At the optB88-vdW//rev-vdW-DF2 level, zirconium diphosphide (ZrP$_2$) (Pnma) (remark: not checked against measurements) shows a harmonic formation enthalpy at 298 K relative to solid Zr and black P of -1.021 eV/atom.

At the r2SCAN level, scandium trialuminide (Al$_3$Sc) (Pm$\bar{3}$m) (L12 structure, in tension along [111], other stresses relaxed) shows a lowest normal-mode frequency of a small supercell at tensile strain ε = 15% (centre-of-mass translations omitted, negative for an unstable mode) of 1.32 THz.

At the rev-vdW-DF2//r²SCAN+rVV10 level, the etch step (*Ge)3GeH + HCl(g) → (*Ge)2GeHCl + *GeH (HCl breaking the Ge-Ge back bond) on H/Ge(111) at a coverage of one H on every top-layer Ge atom (1.25 nm² cell) (remark: not checked against measurements) shows an energy of adsorption before reaction (negative = favourable) of -0.15 eV and a reaction energy ΔE$_r$ (product relative to isolated reactants) of 0.36 eV.

According to RPBE on rescaled r²SCAN geometries, a free-standing (11$\bar{2}$0) nanofilm (thickness 0.32 nm) of dipalladium silicide (Pd$_2$Si) (P$\bar{6}$2m) (5 atomic layers, unlike faces with the top one Pd-terminated and cut 0.44 Å above the next Pd layer, 300 K, current along [0001]) (remark: not checked against measurements) has a G$_{ball}$/W of 2.09 G₀/nm, a specific ballistic conductance G$_b$/A of 0.492 ×10¹⁵ S/m², a (G$_{bal}$/A)/(G$_{bal}$/A)_bulk of 1.04 and a σ/σ$_{bulk}$ (same constant τ) of 0.570.

According to a collision-limit estimate on CCSD(T)//PBE0-D3(BJ) with Lindemann falloff, the gas-phase reaction SiH3OCH3 → SiH2OCH3 + H (remark: not checked against measurements) has a log10(k$_{max}$ / s⁻¹) at 300 °C in 100 Pa N$_2$, with k$_{max}$ an upper bound on the rate constant of -18.3.

At the r²SCAN+rVV10//rev-vdW-DF2 level, the reaction 1/2 [RhCl(CO)2]2(g) + 3/2 H2O2(g) → Rh(s) + 2 CO2(g) + HCl(g) + H2O(g) (remark: this method missed its lab check, putting depositions too far uphill) shows an electronic contribution to the reaction energy of -5.19 eV, a thermodynamic driving force as ΔG of reaction at 200 °C, each gas at 1 bar of -6.39 eV, a thermodynamic driving force as ΔG of reaction at 300 °C, each gas at 1 bar of -6.62 eV and a thermodynamic driving force as ΔG of reaction at 400 °C, each gas at 1 bar of -6.84 eV.

At the r2SCAN level, an In atom (with a share of the trapped electrons; neighbours O at 2.16, 2.17 and 2.32 Å; nearest metal In at 2.93 Å; 1.85 Å from the defect) at an O vacancy (charge 0; the missing O was bonded to 2 In and 1 Ga; nearest metals In at 1.8 Å, In at 2.3 Å, Ga at 3.0 Å, Ga at 3.1 Å and Ga at 3.3 Å) in non-crystalline In-Ga oxide of metal composition In:Ga = 1:1 (remark: a learned potential made the glass) shows a number of s electrons gained within the atom's sphere on introducing the defect of 0.25.

According to r2SCAN, Nb$_2$B$_3$ (Cmcm) has a length of lattice vector a of 3.3084 Å, a unit-cell parameter b of 19.4911 Å and a c-axis length of 3.1277 Å.